Computed values

Bi2S3O12 (C2/c), substitutional hydrogen on the oxygen site (site 1 of 6), 1 in every 24 substituted by HSE -> calculated widest gap near the Fermi level 2.675 eV, calculated gap between filled and empty levels 2.213 eV, net spin moment of the cell 1 μB, largest spin moment on one atom 0.249 μB